DFT results

* InGaB₂N₄ (space group #1): r2SCAN meta-GGA (remark: doubtful: the result may have an error that comes from the set-up or the analysis) first-shell ⟨d⟩ at the N site 1.770 Å
* C₁₄H₁₄I₂N₂OZn (space group #2): r²SCAN+D3(BJ) average volume per atom 12.3 Å3/atom